crystal	space group	functional	remark	net moment [μB per atom]
L12 LiAu3	-	DFT-r2SCAN	-	0.0
Sc4NiBi2	#140	DFT-r2SCAN	-	0.0
RuRhGa2	#225	DFT-r2SCAN	-	0.0
Zr4GeSb7	Pm	DFT-r2SCAN	-	0.0
Sr2CuFeO3S	#129	DFT-r2SCAN	-	0.0
CaMg5O6	C2/m	DFT-r2SCAN	-	0.0
NdRhCu	#62	DFT-r2SCAN	4f moments left out	0.0
CsGaS2-mC16	C2/c	r2SCAN+rVV10	-	0.0
monoclinic HfO2	P21/c	PBE0	-	0.0
ScGaO3	#148	DFT-r2SCAN	-	0.0
SbTeSe	C2/m	r2SCAN+rVV10	-	0.0
monoclinic La2SiO5	-	PBE0	-	0.0
Ag4HgGe2S7	#9	r2SCANh	-	0.0
DyBi2O4Cl	#123	r2SCANh	4f moments left out	0.0
Ni34Ti3O40	#139	r2SCAN+U	-	0.0
P	#164	r2SCAN+D4	-	0.0
YCoGa2	#63	DFT-r2SCAN	-	0.0
Pt5B2	#15	DFT-r2SCAN	-	0.0
Mn3Fe3(PO4)4	P-1	DFT-r2SCAN	the magnetic order is undecided	0.1
SiTeS	#14	HSE06+D3	-	0.0
Y2ZrO5	Pnma	HSEsol	-	0.0
Sc3Tc	#194	r2SCAN+rVV10	-	0.0
NaBaCe2(CO3)4F	#194	r2SCAN+U	the magnetic order is undecided	0.1
CdAlSbSe	#24	DFT-r2SCAN	-	0.0
Pt3Bi2Se2	#199	DFT-PBEsol	-	0.0
calcium ferrite-type CaAl2O4	Pnma	DFT-HSE06	-	0.0
ThNiAg	#189	DFT-r2SCAN	-	0.0
Tl5Nb2S4Br9	#71	r2SCAN+rVV10	-	0.0
La2PI2	#164	rev-vdW-DF2	-	0.0
Tl2CuAsO4	P21	DFT-r2SCAN	-	0.0
orthorhombic LaYO3	Pnma	r2SCAN+rVV10	-	0.0
Ca5Si2Sb	I4/mcm	DFT-r2SCAN	the magnetic order is undecided	0.1